Computed values

Calculations on zinc replacing boron in c-BN (charge +1, spin 1, about C3v symmetry, nucleus: B with 4 N at 1.52 to 1.57 Å, 1.52 Å from the atom with the most spin, mean of 3 alike) with DD-PBE0 on HSE06 geometries yield an isotropic ¹¹B hyperfine coupling a of -6.50 MHz, an axial ¹¹B hyperfine coupling b (A∥ = a + 2b) of 0.52 MHz, a quadrupole coupling eQVzz/h of ¹¹B of -0.24 MHz and a net spin on the atom (in its Voronoi cell) of -0.005 electrons.